formula & symmetry & theory & surface energy [J/m²] \\
\hline
tetragonal Fe2Pt (1 1 6) & I41/amd & r2SCAN & 1.96 \\